PET-OMAD-S (machine-learned potential) run on Hf3TiNb2N6 [C2/m], (100) surface, 20.0 Å film finished: surface formation energy = 1.20 J/m²
DFT-PBE run on wurtzite gallium mononitride(10-10) surface [P6_3mc], 5.5 Å thick (remark: doubtful: it includes the strain energy of another functional's geometry) finished: surface formation energy = 1.87 J/m²
LAK run on C40 chromium disilicide(0001) surface [P6_222], 6.3 Å thick (remark: doubtful: it includes the strain energy of another functional's geometry) finished: surface formation energy = 1.92 J/m²
MACE-MPA-0 (machine-learned potential) run on HfW [Pm-3m], (110) surface, 7.0 Å film finished: surface formation energy = 2.27 J/m²
DFT-PBE run on Föppl-structure dilithium peroxide(11-20) surface, 4.7 Å thick finished: surface formation energy = 0.86 J/m²
PBE+D3 run on CsCl-type LiAg [Pm-3m], (110) surface, 13.2 Å film (remark: doubtful: it includes the strain energy of another functional's geometry) finished: surface formation energy = 1.08 J/m²
SevenNet-l3i5 (machine-learned potential) run on rock-salt hafnium(III) nitride(0 0 1) surface [Fm-3m], 6.8 Å thick finished: surface formation energy = 1.38 J/m²
DFT-PBEsol run on orthorhombic ordered Zr0.5Ti0.5O2(1 0 0) surface [Pmma], 5.8 Å thick finished: surface formation energy = 0.84 J/m²
DFT (LDA) run on 2H-gold(0001) surface, 21.9 Å thick (remark: doubtful: it includes the strain energy of another functional's geometry) finished: surface formation energy = 1.13 J/m² [experiment: Au (fcc, Fm-3m): mean surface energy 1.4 J/m² (solid surface tension)]
PET-OMAD-S (machine-learned potential) run on monoclinic BiAs (bismuth arsenide) [C2/m], (1 0 0) face, 3.6 Å thick finished: surface formation energy = 0.24 J/m²
DFT-PBEsol run on AgCuAl2 [P4mm], (110) surface, 5.9 Å film finished: surface formation energy = 1.21 J/m²
DFT-PBE run on Li2CuO2 [Immm], (010) surface, 7.4 Å film (remark: doubtful) finished: surface formation energy = 0.58 J/m²